DFT results

trigonal Sc2Zn2O5 (space group P-3m1) / rev-vdW-DF2 / Voigt–Reuss–Hill shear modulus 25.03 GPa / VRH Young's modulus 67.65 GPa / elastic stiffness c11 241.8 GPa / elastic stiffness c12 120.1 GPa / elastic stiffness c13 20.15 GPa
Ru3Pd3Al5Ge (space group Cmm2) / PET-OMAD-S (machine-learned potential) / Voigt–Reuss–Hill shear modulus 85.58 GPa / VRH Young's modulus 221.7 GPa / Poisson's ratio (Voigt–Reuss–Hill average) 0.295 / longitudinal wave speed cL in a polycrystal 5.895 km/s / vt (polycrystal) 3.179 km/s / elastic Debye temperature θD 443.0 K
tetragonal Ca2Pt2Pd2P3 (space group I-4m2) / PET-MAD-S 1.6 (machine-learned potential) / Voigt–Reuss–Hill shear modulus 39.74 GPa / VRH Young's modulus 107.0 GPa / elastic stiffness c11 185.6 GPa / elastic stiffness c12 81.44 GPa / elastic stiffness c13 74.64 GPa / elastic stiffness c33 218.5 GPa
tetragonal HfTa5Si4 (space group P4/m) / PET-OMat-S (machine-learned potential) / Voigt–Reuss–Hill shear modulus 108.1 GPa / VRH Young's modulus 273.8 GPa / elastic stiffness c11 335.7 GPa / elastic stiffness c12 117.8 GPa / elastic stiffness c13 137.5 GPa / elastic stiffness c33 303.6 GPa
Ag2Cu4Ir (space group Imm2) / PET-OMAD-S (machine-learned potential) / Voigt–Reuss–Hill shear modulus 45.02 GPa / VRH Young's modulus 123.4 GPa / Poisson's ratio (Voigt–Reuss–Hill average) 0.371 / longitudinal wave speed cL in a polycrystal 4.312 km/s / vt (polycrystal) 1.955 km/s / elastic Debye temperature θD 276.7 K
orthorhombic CuAg (space group Pmma) / EAM (force field) / Voigt–Reuss–Hill shear modulus 28.54 GPa / VRH Young's modulus 79.02 GPa / Poisson's ratio (Voigt–Reuss–Hill average) 0.385 / longitudinal wave speed cL in a polycrystal 3.992 km/s / vt (polycrystal) 1.729 km/s / elastic Debye temperature θD 236.2 K
trigonal Cd2ZnS3 (space group P3m1) / MACE-MPA-0 (machine-learned potential) / Voigt–Reuss–Hill shear modulus 17.41 GPa / VRH Young's modulus 47.18 GPa / elastic stiffness c11 82.36 GPa / elastic stiffness c12 39.11 GPa / elastic stiffness c13 36.35 GPa / elastic stiffness c33 101.4 GPa
cubic CrFe3S4 (space group P-43m) / MACE-MPA-0 (machine-learned potential) / Voigt–Reuss–Hill shear modulus 12.82 GPa / VRH Young's modulus 34.97 GPa / elastic stiffness c11 101.7 GPa / elastic stiffness c12 13.33 GPa / elastic stiffness c44 3.65 GPa / Poisson's ratio (Voigt–Reuss–Hill average) 0.364
Pd2Cu3 (space group I4/mmm) / PET-MAD-S 1.6 (machine-learned potential) / Voigt–Reuss–Hill shear modulus 41.20 GPa / VRH Young's modulus 113.4 GPa / elastic stiffness c11 160.9 GPa / elastic stiffness c12 147.1 GPa / elastic stiffness c13 148.0 GPa / elastic stiffness c33 169.6 GPa
orthorhombic SrAg2Pt (space group Cmcm) / PET-OMat-S (machine-learned potential) / Voigt–Reuss–Hill shear modulus 21.27 GPa / VRH Young's modulus 56.77 GPa / Poisson's ratio (Voigt–Reuss–Hill average) 0.335 / longitudinal wave speed cL in a polycrystal 3.071 km/s / vt (polycrystal) 1.530 km/s / elastic Debye temperature θD 180.3 K
tetragonal H4Pb2CuO4Br2 (space group P4mm) / SevenNet-l3i5 (machine-learned potential) / Voigt–Reuss–Hill shear modulus 10.95 GPa / VRH Young's modulus 28.98 GPa / elastic stiffness c11 59.06 GPa / elastic stiffness c12 21.12 GPa / elastic stiffness c13 14.42 GPa / elastic stiffness c33 36.51 GPa
trigonal Sc2TiO3 (space group P-3m1) / MACE-MPA-0 (machine-learned potential) / Voigt–Reuss–Hill shear modulus 80.07 GPa / VRH Young's modulus 211.7 GPa / elastic stiffness c11 291.6 GPa / elastic stiffness c12 145.3 GPa / elastic stiffness c13 145.9 GPa / elastic stiffness c33 332.2 GPa